[r2SCAN+U+rVV10] NiHfCl6 (P-31c): mean Bader basin volume V_Bader of Ni = 10.1 Å³, mean Bader basin volume V_Bader of Hf = 11.4 Å³, mean Bader basin volume V_Bader of Cl = 28.4 Å³
[r²SCAN] Sr2Pt5Ge4 (Fmmm): mean Bader basin volume V_Bader of Sr = 18.8 Å³, mean Bader basin volume V_Bader of Pt = 23.3 Å³, mean Bader basin volume V_Bader of Ge = 16.7 Å³
[r2SCAN+rVV10] C6H8BaO10S2 (P-1): mean Bader basin volume V_Bader of Ba = 24.0 Å³, mean Bader basin volume V_Bader of H = 2.9 Å³, mean Bader basin volume V_Bader of C = 9.5 Å³, mean Bader basin volume V_Bader of O = 17.0 Å³, mean Bader basin volume V_Bader of S = 5.1 Å³
[r2SCAN+rVV10] Na2TlInI6 (R3): mean Bader basin volume V_Bader of Na = 10.2 Å³, mean Bader basin volume V_Bader of Tl = 33.0 Å³, mean Bader basin volume V_Bader of In = 17.9 Å³, mean Bader basin volume V_Bader of I = 52.2 Å³
[r²SCAN] Mg14GaSb (P-6m2): mean Bader basin volume V_Bader of Mg = 12.7 Å³, mean Bader basin volume V_Bader of Ga = 47.1 Å³, mean Bader basin volume V_Bader of Sb = 51.0 Å³
[r²SCAN] Y7ScO12 (C2/c): mean Bader basin volume V_Bader of Y = 12.9 Å³, mean Bader basin volume V_Bader of Sc = 8.9 Å³, mean Bader basin volume V_Bader of O = 16.0 Å³
[r2SCAN+rVV10] HgN2F2 (C2/m): mean Bader basin volume V_Bader of Hg = 18.2 Å³, mean Bader basin volume V_Bader of N = 17.3 Å³, mean Bader basin volume V_Bader of F = 14.5 Å³
[r2SCAN+rVV10] Rb2LiTaTe4 (Fddd): mean Bader basin volume V_Bader of Rb = 31.7 Å³, mean Bader basin volume V_Bader of Li = 3.8 Å³, mean Bader basin volume V_Bader of Ta = 19.0 Å³, mean Bader basin volume V_Bader of Te = 54.1 Å³
[r²SCAN] Y2Pd6Sb3 (P-62m): mean Bader basin volume V_Bader of Y = 16.7 Å³, mean Bader basin volume V_Bader of Pd = 20.4 Å³, mean Bader basin volume V_Bader of Sb = 23.4 Å³
[r2SCAN+rVV10] Tl4SeCl2 (I-42d): mean Bader basin volume V_Bader of Tl = 29.9 Å³, mean Bader basin volume V_Bader of Se = 33.5 Å³, mean Bader basin volume V_Bader of Cl = 28.6 Å³
[r2SCAN+rVV10] BaCaHgBi2 (Cmc21): mean Bader basin volume V_Bader of Ba = 31.0 Å³, mean Bader basin volume V_Bader of Ca = 15.5 Å³, mean Bader basin volume V_Bader of Hg = 31.1 Å³, mean Bader basin volume V_Bader of Bi = 46.6 Å³
[r²SCAN] PdCu5Au6 (Immm): mean Bader basin volume V_Bader of Pd = 15.3 Å³, mean Bader basin volume V_Bader of Cu = 11.0 Å³, mean Bader basin volume V_Bader of Au = 17.9 Å³